At the r²SCAN+D3(BJ) level, a neutral H interstitial in W2S3Se in P3m1 (24-atom cell) shows a largest shift of a host atom of 0.095 Å. At the DFT-PBEsol level, Te substituting for Hf in cotunnite HfO2 in Pnma (1 in 8) shows a substitution energy of 8.03 eV.